PBEsol predicts that Ir2Pt in Immm (on the lattice of Ir2Ni) has a density of states within about 0.2 eV of the Fermi energy of 0.968 states/eV per atom, a ⟨v_F⟩ of 5.619 10⁵ m/s, a ħω_p (directional average) of 9.259 eV and a ρ_0λ averaged over transport directions of 4.088 10⁻¹⁶ Ω m².
PBEsol predicts that Zr6PdSi2 in P-62m, #189 has a density of states within about 0.2 eV of the Fermi energy of 1.002 states/eV per atom, a G_H of 59.43 GPa, an E_Hill of 154.8 GPa, a C11 of 214.8 GPa, a C12 of 86.33 GPa and a C13 of 101.5 GPa.
HSE06 predicts that NbNi2Cu in I4/mmm, #139 has a density of states within about 0.2 eV of the Fermi energy of 0.521 states/eV per atom and a ⟨v_F⟩ of 2.128 10⁵ m/s.
mBEEF predicts that Ag4LaY in F-43m, #216 has a density of states within about 0.2 eV of the Fermi energy of 0.923 states/eV per atom.